Relaxed structures from a DFT study of interstitial B at the 30° Shockley partial in Ge (Fd-3m)

They can include metastable forms and reference structures, such as a clean host or a free molecule. Learned potentials proposed many of the starting structures, and made any amorphous part.

The defect in the dipole's cell (BGe576, charge +1), relaxed in r2SCAN:
577
Lattice="21.4749 -19.7064 0.976 20.3655 19.7064 -0.8394 0 0 16.0607" pbc="T T T"
Ge 12.515 9.418 -0.323
Ge 28.77 10.254 -0.292
Ge 17.219 6.143 -0.163
Ge 24.184 6.143 -0.156
Ge 26.491 6.965 -0.214
Ge 26.469 9.416 -0.211
Ge 14.855 10.227 -0.196
Ge 21.841 10.235 -0.152
Ge 14.887 12.696 -0.159
Ge 17.275 3.683 -0.102
Ge 19.541 6.957 -0.142
Ge 19.521 9.418 -0.146
Ge 21.851 12.696 -0.111
Ge 17.224 13.515 -0.104
Ge 24.165 13.517 -0.149
Ge 24.206 15.975 -0.073
Ge 17.302 15.977 -0.004
Ge 19.632 16.809 -0.005
Ge 12.928 -0.428 0.148
Ge 15.194 0.403 0.065
Ge 12.968 -2.9 0.281
Ge 29.338 -6.948 0.426
Ge 10.746 -6.301 0.454
Ge 10.738 -3.894 0.454
Ge 8.408 -7.02 0.576
Ge 31.72 -6.278 0.652
Ge 6.14 -2.89 0.697
Ge 31.968 -3.873 0.759
Ge 6.202 -0.405 0.872
Ge 3.944 0.434 0.977
Ge 34.219 -2.943 1.124
Ge 41.287 -0.422 1.119
Ge 38.996 0.413 1.187
Ge 4.23 2.892 1.206
Ge 6.598 3.693 1.28
Ge 34.279 -0.45 1.385
Ge 6.647 6.16 1.37
Ge 34.562 3.762 1.498
Ge 34.584 6.201 1.537
Ge 8.997 6.94 1.584
Ge 32.262 2.975 1.685
Ge 29.958 7.003 1.65
Ge 29.942 9.444 1.682
Ge 11.377 10.198 1.7
Ge 9.594 -0.651 1.788
Ge 11.429 2.812 1.751
Ge 13.75 3.669 1.829
Ge 27.722 3.672 1.794
Ge 13.708 6.134 1.753
Ge 27.67 6.135 1.768
Ge 16.037 6.953 1.832
Ge 16.029 9.416 1.824
Ge 25.309 10.231 1.805
Ge 25.309 12.683 1.84
Ge 30.128 -0.443 1.893
Ge 18.452 2.863 1.928
Ge 25.418 2.865 1.891
Ge 20.765 3.681 1.923
Ge 20.706 6.14 1.874
Ge 23.02 6.957 1.854
Ge 22.997 9.414 1.851
Ge 18.356 10.234 1.862
Ge 18.377 12.697 1.906
Ge 20.701 13.519 1.908
Ge 23.253 -0.414 2.028
Ge 25.552 0.408 1.969
Ge 20.763 15.98 2
Ge 23.079 16.812 1.96
Ge 16.281 -0.419 2.125
Ge 11.743 0.385 2.129
Ge 18.582 0.407 2.076
Ge 18.759 -16.819 2.202
Ge 21.08 -15.986 2.176
Ge 21.09 -3.685 2.187
Ge 16.421 -2.877 2.217
Ge 23.411 -2.87 2.172
Ge 21.14 -13.525 2.253
Ge 16.525 -12.691 2.308
Ge 23.466 -12.704 2.266
Ge 16.53 -10.238 2.332
Ge 23.489 -10.24 2.297
Ge 18.842 -9.419 2.292
Ge 25.818 -9.425 2.342
Ge 18.822 -6.962 2.275
Ge 25.812 -6.958 2.314
Ge 14.173 -6.167 2.343
Ge 21.136 -6.144 2.26
Ge 14.127 -3.711 2.286
Ge 28.13 -3.676 2.261
Ge 32.253 0.615 2.33
Ge 11.896 -9.465 2.45
Ge 28.144 -6.141 2.402
Ge 9.579 -3.007 2.428
Ge 30.473 -2.861 2.391
Ge 30.5 -10.282 2.52
Ge 11.881 -7.024 2.473
Ge 7.252 -6.214 2.603
Ge 32.899 -7.052 2.675
Ge 7.273 -3.774 2.652
Ge 35.235 -6.205 2.847
Ge 7.574 0.38 2.799
Ge 37.714 -2.906 3.036
Ge 2.829 -0.42 2.978
Ge 0.542 0.419 3.047
Ge 35.409 -3.75 3.052
Ge 37.902 -0.437 3.204
Ge 35.638 0.392 3.289
Ge 7.796 2.827 3.271
Ge 35.7 2.877 3.455
Ge 10.174 6.079 3.631
Ge 33.429 7.006 3.562
Ge 10.168 3.584 3.687
Ge 31.102 3.867 3.656
Ge 31.092 6.278 3.669
Ge 12.533 9.378 3.73
Ge 28.787 10.237 3.718
Ge 28.874 2.864 3.804
Ge 12.517 6.907 3.752
Ge 26.506 6.96 3.784
Ge 26.477 9.416 3.794
Ge 14.864 10.213 3.837
Ge 28.922 0.383 3.883
Ge 14.941 2.856 3.882
Ge 21.946 2.864 3.936
Ge 17.265 3.677 3.916
Ge 24.251 3.684 3.896
Ge 17.211 6.139 3.857
Ge 24.195 6.142 3.853
Ge 19.533 6.957 3.875
Ge 19.519 9.418 3.871
Ge 21.839 10.238 3.864
Ge 14.896 12.68 3.888
Ge 21.856 12.699 3.905
Ge 17.229 13.507 3.93
Ge 24.173 13.522 3.865
Ge 24.224 15.981 3.943
Ge 26.646 -0.418 4.022
Ge 22.089 0.406 4.033
Ge 19.647 16.807 4.042
Ge 19.79 -0.413 4.069
Ge 15.066 0.402 4.113
Ge 17.334 15.967 4.061
Ge 22.217 -16.814 4.18
Ge 17.633 -15.983 4.233
Ge 24.556 -15.983 4.197
Ge 17.6 -3.695 4.22
Ge 24.579 -3.69 4.212
Ge 19.905 -2.871 4.182
Ge 26.902 -2.867 4.231
Ge 12.759 -0.455 4.226
Ge 17.673 -13.524 4.299
Ge 24.621 -13.52 4.279
Ge 19.988 -12.702 4.269
Ge 26.96 -12.709 4.343
Ge 20 -10.24 4.298
Ge 15.369 -9.425 4.348
Ge 22.319 -9.423 4.3
Ge 15.348 -6.973 4.337
Ge 22.302 -6.962 4.279
Ge 17.655 -6.151 4.283
Ge 24.624 -6.15 4.304
Ge 12.968 -2.902 4.302
Ge 13.068 -10.267 4.427
Ge 26.991 -10.238 4.366
Ge 29.346 -6.946 4.441
Ge 29.332 -9.43 4.495
Ge 10.699 -6.173 4.477
Ge 10.68 -3.71 4.485
Ge 31.718 -3.607 4.486
Ge 8.405 -7.02 4.591
Ge 31.69 -6.105 4.573
Ge 6.183 -2.92 4.706
Ge 6.398 -0.453 4.821
Ge 4.095 0.413 4.944
Ge 32.31 0.623 4.896
Ge 34.109 -2.874 4.951
Ge 41.235 -0.424 5.187
Ge 4.253 2.882 5.212
Ge 34.451 -0.43 5.268
Ge 38.947 0.417 5.268
Ge 6.613 3.685 5.276
Ge 6.657 6.156 5.375
Ge 34.583 3.769 5.475
Ge 34.591 6.207 5.546
Ge 32.287 2.977 5.572
Ge 9.002 6.943 5.596
Ge 29.952 7.015 5.713
Ge 29.942 9.453 5.721
Ge 11.349 10.268 5.682
Ge 30.249 -0.377 5.846
Ge 11.398 2.793 5.784
Ge 27.705 3.699 5.807
Ge 13.701 6.113 5.791
Ge 27.658 6.156 5.788
Ge 25.307 10.231 5.811
Ge 18.456 2.863 5.937
Ge 25.409 2.869 5.91
Ge 13.735 3.644 5.861
Ge 20.766 3.682 5.931
Ge 20.709 6.141 5.882
Ge 16.033 6.939 5.857
Ge 23.021 6.958 5.859
Ge 16.03 9.405 5.853
Ge 22.997 9.414 5.862
Ge 18.358 10.226 5.885
Ge 18.382 12.69 5.933
Ge 25.306 12.68 5.856
Ge 20.706 13.516 5.928
Ge 25.514 0.411 6.027
Ge 20.777 15.976 6.031
Ge 23.095 16.812 5.981
Ge 16.315 -0.422 6.087
Ge 23.221 -0.414 6.072
Ge 18.604 0.407 6.052
Ge 18.755 -16.815 6.231
Ge 21.078 -15.982 6.202
Ge 21.068 -3.688 6.206
Ge 16.427 -2.879 6.219
Ge 23.38 -2.871 6.195
Ge 21.137 -13.521 6.274
Ge 16.531 -12.687 6.318
Ge 23.462 -12.698 6.286
Ge 16.529 -10.235 6.347
Ge 23.487 -10.234 6.313
Ge 18.841 -9.419 6.31
Ge 18.816 -6.962 6.295
Ge 25.812 -6.952 6.331
Ge 14.18 -6.169 6.35
Ge 21.129 -6.146 6.279
Ge 14.134 -3.714 6.304
Ge 28.11 -3.656 6.294
Ge 11.57 0.358 6.252
Ge 11.897 -9.464 6.437
Ge 25.818 -9.419 6.361
Ge 11.886 -7.026 6.436
Ge 28.145 -6.128 6.411
Ge 30.446 -2.801 6.382
Ge 30.496 -10.277 6.534
Ge 32.841 -6.95 6.632
Ge 7.246 -6.22 6.623
Ge 9.549 -2.997 6.577
Ge 7.254 -3.783 6.702
Ge 35.188 -6.166 6.848
Ge 2.901 -0.419 6.942
Ge 7.389 0.42 6.923
Ge 35.231 -3.696 6.993
Ge 37.59 -2.891 7.017
Ge 0.613 0.42 7.026
Ge 9.525 -0.645 7.252
Ge 37.74 -0.418 7.255
Ge 7.762 2.853 7.306
Ge 35.434 0.442 7.368
Ge 35.65 2.91 7.478
Ge 10.164 6.089 7.65
Ge 33.432 7.011 7.574
Ge 10.151 3.595 7.709
Ge 31.153 3.706 7.656
Ge 31.135 6.167 7.674
Ge 12.504 9.439 7.728
Ge 28.771 10.256 7.733
Ge 28.857 2.908 7.815
Ge 12.5 6.949 7.759
Ge 26.483 6.98 7.794
Ge 26.466 9.426 7.805
Ge 14.848 10.238 7.842
Ge 29.054 0.462 7.852
Ge 14.963 2.846 7.896
Ge 21.931 2.865 7.948
Ge 17.277 3.679 7.931
Ge 24.234 3.692 7.908
Ge 17.224 6.138 7.874
Ge 24.181 6.147 7.866
Ge 19.544 6.954 7.891
Ge 19.527 9.414 7.89
Ge 21.845 10.233 7.881
Ge 14.866 12.711 7.889
Ge 21.855 12.693 7.925
Ge 17.206 13.52 7.935
Ge 24.169 13.514 7.884
Ge 26.749 -0.4 8.009
Ge 24.217 15.973 7.967
Ge 19.598 16.808 8.04
Ge 19.732 -0.415 8.092
Ge 15.197 0.398 8.097
Ge 22.026 0.407 8.051
Ge 17.245 15.983 8.054
Ge 22.234 -16.813 8.192
Ge 24.57 -15.984 8.203
Ge 17.584 -3.692 8.237
Ge 24.558 -3.68 8.226
Ge 19.886 -2.871 8.201
Ge 26.876 -2.854 8.248
Ge 12.93 -0.43 8.179
Ge 17.608 -15.987 8.254
Ge 17.662 -13.525 8.317
Ge 24.628 -13.521 8.289
Ge 19.98 -12.704 8.287
Ge 19.998 -10.242 8.315
Ge 22.318 -9.422 8.317
Ge 22.304 -6.96 8.295
Ge 17.644 -6.15 8.302
Ge 24.625 -6.143 8.32
Ge 12.971 -2.901 8.311
Ge 26.967 -12.714 8.353
Ge 13.052 -10.247 8.442
Ge 26.99 -10.241 8.381
Ge 15.364 -9.429 8.365
Ge 15.337 -6.977 8.356
Ge 29.326 -9.423 8.509
Ge 29.327 -6.936 8.459
Ge 10.749 -6.301 8.484
Ge 10.741 -3.894 8.483
Ge 31.67 -3.58 8.479
Ge 8.41 -7.019 8.604
Ge 31.66 -6.077 8.589
Ge 6.149 -2.89 8.733
Ge 6.205 -0.404 8.906
Ge 34.029 -2.842 8.993
Ge 3.948 0.436 9.013
Ge 41.285 -0.425 9.156
Ge 38.995 0.41 9.227
Ge 4.232 2.894 9.24
Ge 6.6 3.696 9.312
Ge 34.26 -0.387 9.386
Ge 6.647 6.165 9.403
Ge 34.559 3.771 9.524
Ge 34.584 6.209 9.566
Ge 8.996 6.948 9.615
Ge 32.249 3.01 9.714
Ge 29.955 7.017 9.679
Ge 29.943 9.454 9.71
Ge 11.331 10.303 9.707
Ge 9.597 -0.651 9.82
Ge 11.431 2.812 9.782
Ge 27.68 3.751 9.809
Ge 13.71 6.135 9.783
Ge 27.649 6.191 9.786
Ge 25.313 10.228 9.834
Ge 30.064 -0.328 9.947
Ge 25.4 2.881 9.912
Ge 13.752 3.669 9.86
Ge 20.711 6.137 9.904
Ge 16.038 6.956 9.863
Ge 23.024 6.955 9.883
Ge 16.027 9.422 9.855
Ge 23.002 9.411 9.882
Ge 18.355 10.236 9.892
Ge 18.37 12.701 9.938
Ge 25.315 12.679 9.87
Ge 20.696 13.519 9.939
Ge 23.22 -0.409 10.045
Ge 25.508 0.423 9.981
Ge 18.455 2.86 9.959
Ge 20.767 3.678 9.954
Ge 20.753 15.98 10.028
Ge 23.074 16.81 9.99
Ge 18.584 0.404 10.107
Ge 18.757 -16.82 10.238
Ge 21.079 -15.986 10.21
Ge 21.063 -3.685 10.218
Ge 16.424 -2.879 10.248
Ge 23.369 -2.864 10.21
Ge 16.284 -0.422 10.157
Ge 11.746 0.385 10.16
Ge 21.139 -13.524 10.286
Ge 16.526 -12.687 10.339
Ge 23.464 -12.703 10.298
Ge 23.486 -10.239 10.329
Ge 18.841 -9.418 10.324
Ge 18.82 -6.962 10.308
Ge 25.803 -6.954 10.35
Ge 21.134 -6.144 10.295
Ge 14.13 -3.71 10.317
Ge 28.044 -3.655 10.312
Ge 30.343 -2.756 10.327
Ge 16.53 -10.235 10.363
Ge 25.813 -9.421 10.375
Ge 14.175 -6.166 10.374
Ge 28.128 -6.125 10.434
Ge 32.232 0.661 10.35
Ge 11.898 -9.461 10.481
Ge 11.883 -7.021 10.505
Ge 9.586 -3.008 10.46
Ge 30.489 -10.27 10.551
Ge 7.257 -6.216 10.634
Ge 32.811 -6.9 10.669
Ge 7.282 -3.777 10.684
Ge 7.578 0.382 10.831
Ge 35.167 -6.147 10.861
Ge 37.53 -2.898 11.046
Ge 2.828 -0.422 11.01
Ge 35.117 -3.684 11.069
Ge 0.54 0.419 11.08
Ge 37.868 -0.441 11.228
Ge 35.608 0.396 11.328
Ge 7.799 2.829 11.301
Ge 35.685 2.879 11.482
Ge 33.43 7.01 11.594
Ge 10.17 3.588 11.715
Ge 31.091 3.894 11.688
Ge 10.174 6.084 11.657
Ge 31.09 6.297 11.7
Ge 12.514 9.421 11.722
Ge 28.799 0.549 11.848
Ge 28.827 2.98 11.807
Ge 12.509 6.938 11.761
Ge 26.502 6.972 11.826
Ge 26.477 9.423 11.832
Ge 14.849 10.241 11.85
Ge 28.789 10.237 11.752
Ge 14.946 2.853 11.911
Ge 17.269 3.676 11.946
Ge 24.249 3.687 11.931
Ge 17.214 6.138 11.884
Ge 24.196 6.144 11.887
Ge 19.537 6.955 11.904
Ge 19.522 9.417 11.899
Ge 21.842 10.235 11.893
Ge 14.863 12.714 11.893
Ge 21.858 12.697 11.932
Ge 17.204 13.52 11.948
Ge 24.176 13.516 11.894
Ge 26.591 -0.399 12.022
Ge 21.946 2.864 11.969
Ge 17.261 15.984 12.046
Ge 24.228 15.978 11.967
Ge 19.598 16.809 12.045
Ge 19.79 -0.413 12.104
Ge 15.072 0.399 12.145
Ge 22.088 0.407 12.069
Ge 22.216 -16.814 12.213
Ge 24.554 -15.982 12.229
Ge 24.551 -3.674 12.237
Ge 19.901 -2.87 12.223
Ge 17.622 -15.983 12.262
Ge 17.67 -13.524 12.33
Ge 24.619 -13.52 12.311
Ge 19.985 -12.7 12.301
Ge 20 -10.239 12.33
Ge 22.321 -9.418 12.333
Ge 22.308 -6.957 12.315
Ge 17.656 -6.151 12.316
Ge 24.629 -6.134 12.343
Ge 17.598 -3.695 12.256
Ge 12.973 -2.902 12.335
Ge 26.854 -2.843 12.291
Ge 12.763 -0.455 12.257
Ge 26.956 -12.707 12.375
Ge 26.984 -10.237 12.399
Ge 15.37 -9.424 12.38
Ge 15.349 -6.972 12.37
Ge 13.071 -10.265 12.459
Ge 29.319 -9.429 12.526
Ge 29.318 -6.949 12.477
Ge 10.702 -6.173 12.509
Ge 10.685 -3.71 12.517
Ge 31.352 -3.507 12.513
Ge 8.407 -7.021 12.624
Ge 31.611 -6.019 12.633
Ge 6.186 -2.921 12.733
Ge 6.399 -0.454 12.849
Ge 32.207 0.585 12.899
Ge 4.096 0.413 12.973
Ge 33.888 -2.803 13.143
Ge 41.217 -0.424 13.211
Ge 4.254 2.882 13.241
Ge 34.38 -0.394 13.305
Ge 38.927 0.416 13.291
Ge 6.614 3.686 13.306
Ge 6.658 6.156 13.404
Ge 34.552 3.741 13.506
Ge 32.248 2.939 13.592
Ge 34.58 6.186 13.577
Ge 9.003 6.944 13.623
Ge 30.055 -0.476 13.656
Ge 11.35 10.275 13.694
Ge 11.399 2.795 13.811
Ge 13.698 6.122 13.8
Ge 27.657 6.165 13.834
Ge 29.954 7.015 13.752
Ge 29.943 9.452 13.757
B 30.086 -2.553 13.899
Ge 25.409 2.871 13.946
Ge 13.734 3.651 13.88
Ge 27.7 3.713 13.86
Ge 20.711 6.14 13.916
Ge 16.03 6.947 13.877
Ge 23.024 6.956 13.896
Ge 16.024 9.414 13.864
Ge 22.998 9.412 13.895
Ge 18.354 10.231 13.904
Ge 25.31 10.226 13.852
Ge 18.377 12.695 13.944
Ge 25.306 12.677 13.891
Ge 20.703 13.517 13.947
Ge 18.459 2.863 13.971
Ge 20.77 3.681 13.967
Ge 20.764 15.978 14.029
Ge 23.086 16.811 13.993
Ge 16.321 -0.421 14.122
Ge 23.226 -0.413 14.109
Ge 18.611 0.407 14.09
Ge 25.518 0.414 14.065
Ge 21.072 -15.978 14.231
Ge 21.073 -3.686 14.245
Ge 28.279 -3.511 14.245
Ge 23.385 -2.869 14.239
Ge 18.747 -16.815 14.258
Ge 21.14 -13.515 14.304
Ge 16.52 -12.697 14.348
Ge 23.467 -12.685 14.316
Ge 23.503 -10.215 14.345
Ge 18.838 -9.423 14.342
Ge 18.816 -6.964 14.328
Ge 21.13 -6.146 14.313
Ge 14.135 -3.713 14.338
Ge 16.428 -2.878 14.255
Ge 11.571 0.359 14.281
Ge 16.526 -10.242 14.378
Ge 25.836 -9.382 14.392
Ge 25.86 -6.9 14.368
Ge 14.181 -6.169 14.382
Ge 28.197 -6.022 14.44
Ge 11.898 -9.465 14.47
Ge 11.887 -7.027 14.469
Ge 30.498 -10.277 14.558
Ge 9.548 -2.997 14.607
Ge 32.839 -6.943 14.652
Ge 7.246 -6.221 14.655
Ge 7.253 -3.783 14.731
Ge 35.187 -6.151 14.878
Ge 35.246 -3.685 15.048
Ge 37.597 -2.887 15.047
Ge 31.828 -2.328 14.984
Ge 2.897 -0.42 14.966
Ge 0.607 0.42 15.046
Ge 7.388 0.419 14.951
Ge 9.525 -0.644 15.28
Ge 37.721 -0.415 15.281
Ge 7.762 2.851 15.334
Ge 35.402 0.425 15.41
Ge 35.636 2.894 15.512
Ge 33.43 7.001 15.605
Ge 10.151 3.594 15.737
Ge 31.153 3.682 15.688
Ge 10.165 6.087 15.676
Ge 31.137 6.148 15.709
Ge 29.095 0.378 15.821
Ge 28.877 2.84 15.833
Ge 12.505 6.936 15.777
Ge 14.959 2.853 15.922
Ge 24.243 3.686 15.949
Ge 26.772 -0.407 16.045
Ge 21.938 2.863 15.987
Ge 19.744 -0.414 16.131
Ge 22.044 0.405 16.095
Ge 22.232 -16.813 16.217
Ge 24.568 -15.984 16.23
Ge 24.623 -3.673 16.247
Ge 19.894 -2.871 16.239
Ge 26.966 -2.86 16.235
Ge 17.596 -15.993 16.282
Ge 17.658 -13.531 16.346
Ge 24.628 -13.521 16.317
Ge 19.977 -12.705 16.317
Ge 20.001 -10.242 16.344
Ge 22.322 -9.419 16.347
Ge 22.314 -6.956 16.324
Ge 17.643 -6.15 16.332
Ge 24.637 -6.134 16.349
Ge 17.589 -3.691 16.273
Ge 26.967 -12.716 16.381
Ge 26.994 -10.243 16.408
Ge 15.362 -9.433 16.396
Ge 15.336 -6.979 16.387
Ge 13.051 -10.255 16.473
Ge 29.33 -9.431 16.535
